| Formula | Symmetry | System | Theory | Result |
|---|---|---|---|---|
| rhombohedral Al$_{2}$SiSe | #166 | - | HSEsol+SOC | atomic volume 18 A^3/atom |
| orthorhombic Fe$_{3}$Pd$_{3}$Co$_{2}$ | #47 | - | TPSS | calculated band gap E$_{g}$ 0.0 eV |
| monoclinic Sb$_{2}$AsTe | #12 | - | HISS | mean density of states in a window of roughly ±0.4 eV centred on E$_{F}$ 0.484 states/eV per atom |
| rhombohedral dititanium trisulfide (Ti$_{2}$S$_{3}$) | #148 | +3% [11$\bar{2}$0] uniaxial strain | BEEF-vdW | mean density of states in a window of roughly ±0.2 eV centred on E$_{F}$ 0.687 states/eV per atom |